Simulation summary

- PbCdSe2 (space group Pmn21): PBE0@PBE calculated band gap 1.7 eV
- lithium tantalum niobium oxide Li2TaNbO6 (space group Amm2), at 10 GPa: PBEsol lowest optical phonon frequency at Γ (imaginary shown as negative) -93.54 1/cm, direction-averaged optical dielectric constant 3.583, mean long-wavelength refractive index 1.893